{"formula": "RuO4/h-BN (freestanding monolayer)", "case": "coverage 0.74 per nm², intact", "xc": "r2SCAN+rVV10", "closest nonbonded contact between adsorbate O and surface B [angstrom]": 2.91, "maximum adsorption-induced Ru–O bond length change [angstrom]": 0.003}